Al2AsSb (P3m1) by GGA-PBEsol (remark: without LO-TO splitting) -> maximum zone-center phonon frequency (no LO-TO splitting) 361 1/cm